hydroxylated α-cristobalite SiO2(101) (single silanols, 4.9 OH/nm²), band of the O-H stretch of OH bonded to Y (one mode per cell) at the reacting site before the step Y-O-H* + HfCl4 → Y-O-HfCl3* + HCl (earlier: YCp3 binds at O-H and loses Cp as CpH, then H2O replaces the grafted group's Cp with OH, releasing CpH (twice)), cell covering 1.6 square nanometres by PBEsol (remark: not checked against measurements; one OH had gained or lost an atom beforehand, which the equation doesn't show; rough, from few k-points) -> in-plane infrared intensity I_x + I_y per cell 7.8 km/mol